DFT results

Measurements on NaCl (Fm-3m) find a surface energy of 0.3 J/m² (experimental). At the MACE-MPA-0 (machine-learned potential) level, the (110) facet of rock-salt NaCl (Fm-3m) (4.0 Å film) shows a surface energy σ of 0.3 J m-2.
As measured, ZrO2 (tetragonal, P42/nmc) has a mean surface energy of 0.9 J/m² (nanostructure, surface enthalpy, nanocrystalline samples, area from XRD crystallite size, oxide melt solution calorimetry). According to optB88-vdW, the (100) facet of t-ZrO2 (8.9 Å film) has a surface energy σ of 1.8 J m-2.
At the DFT-PBE level, the (010) surface of PdNiGeSi (Pmc21) (18.2 Å film) shows a surface energy σ of 1.4 J m-2.
According to SevenNet-0+D3(BJ) (machine-learned potential), the (100) facet of tetragonal LaSi2TaO8 (I-4m2) (3.4 Å film) has a surface energy σ of 0.9 J m-2.
At the DFT-PBE level, the (010) facet of monoclinic HfZrO4 (P2_1/m) (7.1 Å film) (remark: doubtful: it includes the strain energy of another functional's geometry) shows a surface energy σ of 1.0 J m-2.
According to MACE-MPA-0 (machine-learned potential), the (110) facet of tetragonal AgGaO2 (I-42d) (3.6 Å film) has a surface energy σ of 0.5 J m-2.
At the DFT-PBE level, the (11-20) facet of rhombohedral PbSiC2 (R3m) (3.4 Å film) shows a surface energy σ of 1.0 J m-2.
At the DFT (LDA) level, the (001) facet of delta-TiN (8.5 Å film) shows a surface energy σ of 1.8 J m-2.
At the PET-OMAD-S (machine-learned potential) level, the (11-20) facet of θ-TaN (8.8 Å film) shows a surface energy σ of 3.0 J m-2.
At the SevenNet-l3i5 (machine-learned potential) level, the (11-20) facet of rhombohedral Cs2O (R-3m) (10.7 Å film) shows a surface energy σ of 0.2 J m-2.
According to revTPSS, the (001) facet of monoclinic Ba2ZnO3 (C2/c) (18.7 Å film) (remark: doubtful: it includes the strain energy of another functional's geometry) has a surface energy σ of 0.7 J m-2.
According to DFT-r2SCAN, the (110) facet of tetragonal FeCoPtNi (P4mm) (5.5 Å film) (remark: doubtful: it includes the strain energy of another functional's geometry) has a surface energy σ of 2.1 J m-2.
According to DFT-r2SCAN, the (100) surface of OsSb2 (Pnnm) (6.0 Å film) has a surface energy σ of 2.0 J m-2.
According to DFT-PBEsol, the (10-10) surface of CV2 (P-3m1) (12.4 Å film) has a surface energy σ of 3.6 J m-2.
According to DFT-PBEsol, the (100) facet of beta-GaAlO3 (5.9 Å film) has a surface energy σ of 0.5 J m-2.
According to DFT-r2SCAN, the (010) facet of orthorhombic Ti3CoPd2Ge3 (Amm2) (5.7 Å film) has a surface energy σ of 2.1 J m-2.
According to DFT-PBE, the (010) facet of monoclinic CuGaSSe (Cc) (7.8 Å film) has a surface energy σ of 0.3 J m-2.
According to DFT (LDA), the (010) facet of monoclinic Zn4S3Se (Cm) (3.9 Å film) (remark: doubtful: it includes the strain energy of another functional's geometry) has a surface energy σ of 0.6 J m-2.
At the MACE-MPA-0 (machine-learned potential) level, the (11-20) facet of rhombohedral In2PSb (R-3m) (7.9 Å film) shows a surface energy σ of 0.3 J m-2.
According to PET-MAD-S 1.6 (machine-learned potential), the (100) surface of In3GaTe2Se2 (C2) (4.1 Å film) has a surface energy σ of 0.2 J m-2.
According to DFT (LDA), the (0001) facet of rhombohedral Zr3CN (R-3) (21.1 Å film) (remark: doubtful: it includes the strain energy of another functional's geometry) has a surface energy σ of 3.0 J m-2.
According to DFT-r2SCAN, the (100) facet of monoclinic HfTiGe2Si2 (C2) (8.8 Å film) (remark: doubtful: it includes the strain energy of another functional's geometry) has a surface energy σ of 1.6 J m-2.
According to DFT-PBE, the (100) facet of orthorhombic HInO2 (Pmn2_1) (16.7 Å film) has a surface energy σ of 1.1 J m-2.
At the PBE+D4 level, the (11-20) surface of Hg2SSe (P3m1) (6.5 Å film) (remark: doubtful: it includes the strain energy of another functional's geometry) shows a surface energy σ of 0.3 J m-2.
At the DFT-PBEsol level, the (100) facet of orthorhombic SnSi2CGe2 (Imm2) (3.8 Å film) (remark: doubtful: it includes the strain energy of another functional's geometry) shows a surface energy σ of 0.9 J m-2.
According to revPBE, the (010) facet of orthorhombic TaNbAsP (Imm2) (3.4 Å film) (remark: doubtful: it includes the strain energy of another functional's geometry) has a surface energy σ of 1.6 J m-2.
According to DFT (LDA), the (11-20) surface of AlBAsSb (R3m) (5.8 Å film) (remark: doubtful: it includes the strain energy of another functional's geometry) has a surface energy σ of 0.2 J m-2.
At the DFT-PBEsol level, the (11-20) facet of rhombohedral SnGeSTe (R3m) (8.2 Å film) shows a surface energy σ of 0.3 J m-2.
According to DFT-PBEsol, the (0001) surface of AuCu3O2 (R-3m) (11.6 Å film) has a surface energy σ of 0.5 J m-2.
According to DFT-PBE, the (100) facet of monoclinic TaNbC2 (C2/m) (15.9 Å film) has a surface energy σ of 3.2 J m-2.
At the DFT-r2SCAN level, the (101) facet of tetragonal TiSb2 (I4/mcm) (8.7 Å film) shows a surface energy σ of 0.9 J m-2.
At the DFT-PBEsol level, the (110) facet of tetragonal NaBi (P4/mmm) (12.0 Å film) shows a surface energy σ of 0.4 J m-2.